Computed values

1. Cu2ZnGeS2Te2 (Fmm2, no. 42), neutral V_{Ge} defect, 32-atom supercell: HSE electronic density of states near the Fermi level (within about 0.4 eV) 0.273 states/eV per atom